CFCOH/Cu(111) by r2SCAN+rVV10//rev-vdW-DF2 (remark: the same calculation in rev-vdW-DF2 missed its lab check) => E_ad (negative = bound) -3.20 eV, formation energy ΔE_f with respect to gaseous H2O, CH4, HF and H2 4.56 eV